Computed values

formula & symmetry & case & method & remark & C$_Q$(²⁵Mg) [MHz] & atomic spin population (Voronoi partitioning) [electrons] \\
\hline
low quartz (SiO$_2$) & - & nitrogen–magnesium defect pair ($\mathrm{N_{O}}$–$\mathrm{Mg_{Si}}$), charge -1, spin 1, about C1 symmetry, nucleus: Mg with 3 O at 1.84 to 1.86 Å and 1 N at 2.12 Å, part of the defect, 2.12 Å from the atom with the most spin & DD-PBE0 on HSE06 geometries & - & 22.2 & 0.003 \\
MgO & Fm-3m & vacancy of Mg, charge -1, spin 1/2, about C4v symmetry, nucleus: Mg with 6 O at 2.01 to 2.22 Å, 2.22 Å from the atom with the most spin & PBEsol on HSE06 geometries & HSE06, which gave the structure, may spread the hole too far & 2.33 & 0.006 \\
4H-SiC & - & magnesium-for-silicon substitution ($\mathrm{Mg_{Si}}$), 4H polytype, charge 0, spin 1, on the quasi-cubic site of Si, about Cs symmetry, nucleus: Mg with 4 C at 2.06 to 2.15 Å, part of the defect, 2.15 Å from the atom with the most spin & r2SCAN on HSE06 geometries & - & -12.8 & 0.093 \\